First-principles data

formula  space group  theory  result
WTi2CaO8  C2/m, no. 12  r²SCAN  ΔEf -3.0 eV atom⁻¹
Be2Sn2P3Bi  P1, no. 1  r²SCAN  V/N 22 Å^3/atom